Task: estimate the r2SCAN result for tetragonal La2YPt4Ga3 in P-4m2.
Answer: formation enthalpy -1.08 eV/atom

Q: What does r2SCAN+rVV10 give for monoclinic Fr2GeOS2 in C2/m?
A: The formation enthalpy is -1.40 eV/atom.

Task: estimate the r2SCAN result for Ni2RhCu5 in Pbam.
Answer: formation enthalpy 0.05 eV/atom

Task: estimate the r2SCAN result for orthorhombic Ru3Al2B2 in Cmmm.
Answer: formation enthalpy -0.51 eV/atom